Simulation summary

Crystal  Case  Functional  Remark  Core-level Mo 3d5/2 binding energy (from the Fermi level, calibrated to one measured line) [eV]  Core-level Mo 3d5/2 binding-energy shift (relative to the substrate's own line) [eV]  Initial-state part of the Mo 3d5/2 shift (relative to the substrate's own line) [eV]  Final-state (screening) part of the Mo 3d5/2 shift (relative to the substrate's own line) [eV]
0.5 ML O(3-fold hollow)/Mo(110)-(2×1)  surface Mo atom (bonded to O and 10 Mo, and to O of the adsorbate; 1.1 Å below the adsorbate-free surface's top heavy atom) beside reacted BuPO3H2 (split into C4H10O3P (on Mo) and H (on O)), coverage = 0.55/nm2  r²SCAN ΔSCF on r²SCAN+rVV10 geometries  its lab check passed, but had no case like this; other products may be lower  228.24  0.34  0.47  -0.13